First-principles data

Within DFT-r2SCAN, monoclinic Cl4 Os1 Sc4 in C2/c, #15 is found to have a C$_{44}$ of 26.2 GPa, a C$_{55}$ of 30.0 GPa, a C$_{66}$ of 43.8 GPa, a C$_{15}$ of -6.1 GPa, a C$_{25}$ of 2.1 GPa and a C$_{35}$ of -2.7 GPa.

Within DFT-r2SCAN, Ag6AuSb in P4/mmm is found to have a C$_{11}$ of 143 GPa, a C$_{12}$ of 70.4 GPa, a C$_{13}$ of 85.9 GPa, a C$_{33}$ of 119 GPa, a C$_{44}$ of 31.1 GPa and a C$_{66}$ of 8.7 GPa.